Simulation summary

Formula & Theory & Remark & Static dielectric constant \\
\hline
amorphous 62.2Al$_2$O$_3$–18La$_2$O$_3$–19.8MgO (mol%) & r2SCAN meta-GGA & a learned potential made the glass & 12.6 \\
amorphous In57Si28Ge15 oxide & r2SCAN meta-GGA & a learned potential made the glass & 11.6 \\